Calculated properties

Task: estimate the r2SCAN meta-GGA result for Y₂O₃ in R3̄c, #167.
Answer: ΔH_f -3.9 eV/atom
Measurements on Y2O3 (C) find a formation enthalpy of -1905.3 kJ/mol (298 K).

Q: What does PET-OMAD-S (machine-learned potential) give for AgIn4AlTe8 in P-42m?
A: The polycrystalline shear modulus in the Voigt-Reuss-Hill approximation is 14.81 GPa, the modulus of elasticity (Hill average) is 37.45 GPa, the elastic modulus C11 is 38.99 GPa, the elastic modulus C12 is 20.29 GPa, the elastic modulus C13 is 20.51 GPa and the elastic modulus C33 is 37.97 GPa.

Task: estimate the r2SCAN+D3(BJ) result for La₂SrO₄ in C2/m, #12.
Answer: ΔH_f -3.4 eV/atom

Q: What does DFT (PBEsol) give for Mg3Zn3S2Te3Se in Cm (-1% uniaxial strain along [010])?
A: The cell volume per atom is 26 Å3/atom.

Task: estimate the WC result for Zn₅CdTe₆ in P3m1, #156 (lattice parameters set to MgZn₅Te₆ values).
Answer: calculated E_gap 0.8 eV

Q: What does r2SCAN meta-GGA give for ZrHfN₂O in I4mm, #107?
A: The ΔH_f is -2.4 eV/atom.

Task: estimate the HSE06 hybrid DFT result for HfPtS2 in R-3m.
Answer: density of electronic states g(E) within roughly 0.2 eV on either side of the Fermi level 0.366 states/eV per atom and average Fermi velocity 3.459 10⁵ m/s

Task: estimate the DFT (PBEsol) result for BeBaSbH in P3m1, #156.
Answer: calculated minimum direct band gap 2.086 eV

Q: What does optB88-vdW give for Ni2PdS4 in Cmmm (at 12 GPa)?
A: The density of electronic states g(E) within roughly 0.2 eV on either side of the Fermi level is 0.564 states/eV per atom.

Task: estimate the DFT (PBEsol) result for SeO₂ in Ama2, #40.
Answer: calculated minimum direct band gap 3.800 eV

Q: What does r2SCAN meta-GGA give for BiFeLa₃ in R3m, #160 (biaxially strained by +1% in the (0001) plane)?
A: The relative change in the (0001) interplanar spacing is -0.585 %.

Task: estimate the r2SCAN+D4 result for BaCs₂Cl₄ in I4/mmm, #139 (remark: without LO-TO splitting).
Answer: highest phonon wavenumber at q = 0 (without LO–TO splitting) 236 cm⁻¹

Q: What does HSE06 hybrid DFT give for Ga₂InAl₃As₂P₄ in C2, #5?
A: The calculated E_gap is 2.1 eV.

Task: estimate the r2SCAN+rVV10 result for Sr4NiAu in P4/mmm.
Answer: density of electronic states g(E) within roughly 0.2 eV on either side of the Fermi level 0.648 states/eV per atom

Task: estimate the DFT (PBEsol) result for In₂CdGeSbAs₃ in Cm, #8 (uniaxial strain ∥ [010]: +1.5%).
Answer: cell volume per atom 28 Å3/atom

Task: estimate the r2SCAN meta-GGA result for AlIn3P2AsSb in P1 (+2% uniaxial strain along [010]).
Answer: calculated minimum direct band gap 0.828 eV

Q: What does OFR2 give for beta-Ge3N4 in P63/m (at 10 GPa)?
A: The cell volume per atom is 12 Å3/atom.

Q: What does r2SCAN meta-GGA give for ZnPtAgHf in I4̄m2, #119?
A: The ρ is 13.58 g cm⁻³, the mean nearest-neighbour distance is 2.790 Å, the unit-cell parameter a is 4.556 Å, the cell length c is 6.442 Å and the ⟨d_NN⟩ (Ag site, 12-fold coordination) is 2.934 Å.

Q: What does PBEsol+D3 give for Mg₂B in P3̄m1, #164 (remark: doubtful: it includes the strain energy of another functional's geometry)?
A: The ΔH_f is -0.1 eV/atom.

Task: estimate the DFT (PBEsol) result for Ag₂BaSiS₂Te₂ in C2, #5 (biaxially strained by +1.6% in the (001) plane).
Answer: cell volume per atom 27 Å3/atom

Q: What does PET-OMat-S (machine-learned potential) give for GePb2C2Sn in P3m1?
A: The polycrystalline shear modulus in the Voigt-Reuss-Hill approximation is 14.06 GPa, the modulus of elasticity (Hill average) is 38.91 GPa, the elastic modulus C11 is 118.6 GPa, the elastic modulus C12 is 43.76 GPa, the elastic modulus C13 is 31.49 GPa and the elastic modulus C33 is 71.64 GPa.

Q: What does HSE06 hybrid DFT give for BeCd₃Se₄ in R3m, #160?
A: The ΔH_f is -0.7 eV/atom.

Q: What does PET-MAD-S 1.6 (machine-learned potential) give for Hf₄C₃N in P4/mmm, #123?
A: The polycrystalline shear modulus in the Voigt-Reuss-Hill approximation is 173.1 GPa, the modulus of elasticity (Hill average) is 412.3 GPa, the elastic modulus C11 is 442.8 GPa, the elastic modulus C12 is 151.1 GPa, the elastic modulus C13 is 77.69 GPa and the elastic modulus C33 is 503.5 GPa.

Q: What does AK13 give for CsAg2RhF6 in R-3 (+1.6% uniaxial strain along [11-20])?
A: The calculated minimum direct band gap is 2.481 eV.